With r²SCAN+rVV10, we obtain for the (101) facet of NiCu<sub>4</sub> in I4/mmm (5.0 Å thick layer) a DOS within ~0.2 eV of E<sub>F</sub> of 0.678 states/eV per atom.
With PET-OMAD-S (machine-learned potential), we obtain for the (110) facet of ordered NbW<sub>0.8</sub>Mo<sub>0.2</sub> in P4/mmm (9.1 Å thick layer) an E<sub>surf</sub> of 2.8 J m⁻².
With HSE12s, we obtain for the (001) surface of AgZn4 in C2/m (16.5 Å film) (remark: doubtful: it includes the strain energy of another functional's geometry) an E<sub>surf</sub> of 0.9 J m⁻².
Calculations on the (010) facet of WPt<sub>5</sub> in Cmmm (11.7 Å thick layer) with HSE06 yield a calculated energy band gap of 0.0 eV.
Calculations on lead-site lithium (LiPb) (site 2 of 3) in Pb<sub>3</sub>TiO<sub>5</sub> in P2<sub>1</sub> (sublattice concentration 1/12) with PBEsol (remark: doubtful: the result may have an error that comes from the set-up or the analysis) yield a largest on-site spin moment of 0.162 μ_B.
Calculations on nitrogen-site phosphorus (PN) in Sr<sub>4</sub>CaB<sub>3</sub>N<sub>6</sub> in Im-3m (sublattice concentration 1/12) with r2SCAN yield an energy of substitution of 1.8 eV.
With r2SCAN, we obtain for the (11-20) facet of ordered Sn<sub>0.2</sub>Ge<sub>0.8</sub>S<sub>0.2</sub>Se<sub>0.8</sub> in R3m (5.9 Å thick layer) an E<sub>surf</sub> of 0.3 J m⁻².
With HISS, we obtain for the (010) facet of La<sub>2</sub>Mn<sub>2</sub>CGe<sub>2</sub> in C2/m (8.2 Å thick layer) (remark: doubtful) a WF of 3.6 eV.
With PBEsol, we obtain for nitrogen-site carbon (CN) in Mo<sub>3</sub>Ni<sub>2</sub>N in P4<sub>1</sub>32 (sublattice concentration 1/4) an energy of substitution of 1.3 eV.
With PBE0, we obtain for InAlGaN<sub>3</sub> in Pmn2<sub>1</sub> (remark: doubtful: it includes the strain energy of another functional's geometry) a mixing energy relative to InGa<sub>2</sub>N<sub>3</sub> and InAl<sub>2</sub>N<sub>3</sub> in the Pmn21 structure of -8.660 meV/atom.
Calculations on ordered Cd<sub>0.6</sub>Zn<sub>0.4</sub>S<sub>0.6</sub>Te<sub>0.4</sub> in Cm with Stillinger-Weber (force field) yield a bulk modulus of 65 GPa.
With PBEsol+DMFT, we obtain for CdCoO<sub>2</sub> in P4/mmm a largest persistent d-electron local moment in the paramagnet of 2.919 μ_B and a largest instantaneous d-shell magnetic moment of 2.933 μ_B.
Calculations on arsenic-site bismuth (BiAs) in CuGa<sub>3</sub>As<sub>2</sub>Se<sub>2</sub> in P-4m2 (sublattice concentration 1/8) with r²SCAN+D3(BJ)+SOC (remark: doubtful: it includes the strain energy of another functional's geometry) yield an energy of substitution of 1.5 eV.
With HSE06, we obtain for the (010) facet of Sr<sub>2</sub>UCu<sub>2</sub>S<sub>5</sub> in C2/m (3.9 Å thick layer) a calculated energy band gap of 2.5 eV.
With PET-OMat-S (machine-learned potential), we obtain for the (100) facet of LaFeCN in P4/nmm (7.2 Å thick layer) an E<sub>surf</sub> of 1.5 J m⁻².
Calculations on a slab model of the (10-10) surface of Li<sub>3</sub>LaAs<sub>2</sub> (~11 Å thick, outermost Li replaced by Cu) with HSEsol yield an ionisation energy of 5.1 eV.